Computed values

Formula & Symmetry & Case & Method & Remark & Result \\
\hline
thortveitite (scandium disilicate) & C2/m & Pd at the Sc position (PdSc), 16.7% Pd-doped & DSH & doubtful & calculated largest E$_g$ near the Fermi energy 4.541 eV \\
tetragonal Ti$_4$Ru$_5$Ga & P4/mmm & - & DFT (PBEsol) & - & mean density of states in a window of roughly ±0.2 eV centred on E$_F$ 0.276 states/eV per atom; Hill shear modulus 112.3 GPa; aggregate Young's modulus Y (VRH) 290.1 GPa; stiffness matrix element C11 424.1 GPa; stiffness matrix element C12 137.4 GPa; stiffness matrix element C13 134.8 GPa \\
BaSeAsPO8 & Cm & - & SG4 & - & atomic volume 14.5 Å3/atom \\
monoclinic Rb$_2$FeI$_4$ & P2$_1$ & neutral Rb monovacancy (VRb) (7-fold site), cell size N$_{atoms}$ = 28 & r2SCAN meta-GGA & - & mean outward relaxation of the nearest neighbours around the defect 0.076 Å; maximum displacement of a host atom from its unrelaxed position 0.569 Å \\
tetragonal TaCo$_4$ & I4/m & - & DFT (PBEsol) & - & mean density of states in a window of roughly ±0.4 eV centred on E$_F$ 1.340 states/eV per atom; electron spin polarization in an energy window around E$_F$ -19.51 %; largest on-site spin moment 0.891 μ_B \\
tetragonal UAsS & P4/nmm & neutral H in an interstitial position (H$_{i}$), cell size N$_{atoms}$ = 24 & DFT (PBEsol) & - & maximum displacement of a host atom from its unrelaxed position 0.139 Å \\
rhombohedral Fr$_2$HCl & R-3m & neutral Cl monovacancy (VCl), 28-site supercell, all Δμ = 0 relative to the elemental phases & r2SCAN meta-GGA & - & E$_f$ 4.58 eV \\
CdI2 & - & Ag substituting for Cd in a sheet, 1 in 12 & r2SCAN meta-GGA & - & a-axis lattice constant 4.280 Å; thickness excluding van der Waals radii 3.439 Å; mean distance between the dopant and its 6 nearest neighbours 2.980 Å; relative variation of the area per atom -0.364 % \\